First-principles data

Ir2 O8 Ru1 V1 [Immm] | MN15-L | spin polarisation near the Fermi level 24.28 % | highest spin moment of any atom 1.229 μB